Simulation summary

Task: estimate the HSE result for Mn on Ga's site next to a vacancy of N in wurtzite GaN (P63mc) (charge +3, spin 2, about Cs symmetry, nucleus: Mn with 3 N at 1.88 to 1.91 Å, part of the defect and with the most spin) (remark: transition-metal guests' couplings missed their lab check; the orbital term is left out, and may be large).
Answer: manganese-55 hyperfine tensor eigenvalue closest to zero 34.4 MHz, ⁵⁵Mn principal HFCC Aii (intermediate in magnitude) 54.5 MHz, strongest principal component of the manganese-55 hyperfine interaction 99.6 MHz and core contribution to the isotropic hyperfine coupling A_iso(⁵⁵Mn) -232 MHz